Calculated properties

formula & space group & functional & mean distance between the titanium site and the 3 closest atoms [Å] \\
\hline
monoclinic Sc$_2$Ti$_4$C$_3$ & C2/m, monoclinic & r2SCAN & 2.114 \\